Calculated properties

crystal & symmetry & case & functional & remark & result \\
\hline
ordered Si0.5Ge2.5Sb4 & Cc & - & DFT (PBEsol) & - & lowest optical phonon at the zone centre (negative if imaginary) 15.91 cm⁻¹ \\
ordered Si0.5Ge0.3Sn0.2 & R3m & at 2 GPa & rVV10 & - & density of states within about 0.2 eV of the Fermi level 0.082 states/eV per atom \\
ScAsS3 & R3c & - & r2SCAN meta-GGA & - & hole mass (harmonic mean over directions) 1.167 m_e \\
Ba2Ag2SeTeF2 & P4mm & - & PET-MAD-S 1.6 (machine-learned potential) & - & elastic constant C44 27.35 GPa; Poisson's ratio (Hill average) 0.294; longitudinal speed of sound in a polycrystal 3.490 km/s; transverse speed of sound in a polycrystal 1.886 km/s; elastic Debye temperature 217.8 K \\
MgHf3C & Pm-3m & - & HSE06 hybrid DFT & - & calculated band gap 0.00 eV \\
Ba2ZrPdO6 & Fm-3m & - & r2SCAN+D3(BJ) & doubtful & mean electron effective mass 0.38 electron masses \\
ZnCuAl & Ama2 & - & WC & doubtful: it includes the strain energy of another functional's geometry & formation energy -0.12 eV per atom \\
Y6MoO12 & R-3 & - & r2SCAN+D3(BJ) & - & hole mass (harmonic mean over directions) 2.179 m_e \\
ordered Zn0.5Cd0.25Hg0.25S0.75Se0.25 & Pm & -2.4% biaxial strain in the (001) plane & DFT (PBEsol) & - & energy relative to the unstrained cell 8.107 meV/atom; mean in-plane stress, positive in tension -2.387 GPa \\
B7NAs6 & I-4m2 & - & DFT (PBEsol) & doubtful: the gap is so narrow that the bands may be inverted & mean electron effective mass 0.29 electron masses \\
BaGaAlSe4 & P4/nbm & - & PET-OMat-S (machine-learned potential) & - & elastic constant C44 12.72 GPa; highest zone-centre vibration of the computed cell 379.8 cm⁻¹; Poisson's ratio (Hill average) 0.274; longitudinal speed of sound in a polycrystal 3.208 km/s; transverse speed of sound in a polycrystal 1.789 km/s; elastic Debye temperature 190.3 K \\
LiScNiSi & F-43m & -1.2% biaxial strain in the (001) plane & rev-vdW-DF2 & - & energy relative to the unstrained cell 2.597 meV/atom; mean in-plane stress, positive in tension -2.600 GPa \\
BaSr3Pd & I4mm & - & DFT (PBEsol) & - & density of states within about 0.2 eV of the Fermi level 0.698 states/eV per atom; shear modulus (Hill average) 10.38 GPa; Young's modulus (Hill average) 25.51 GPa; elastic constant C11 36.63 GPa; elastic constant C12 10.21 GPa; elastic constant C13 7.69 GPa \\
Na2CdGeS4 & I-42m & - & r2SCAN meta-GGA & - & static dielectric constant 14.9 \\
VMn3 & Pm-3m & - & SevenNet-0 (machine-learned potential) & without LO-TO splitting & highest zone-center phonon frequency 255 cm⁻¹ \\
Zr2InAlC & P4/mmm & - & r2SCAN meta-GGA & - & resistivity times mean free path, ρλ (along c) 10.27 10⁻¹⁶ Ω m² \\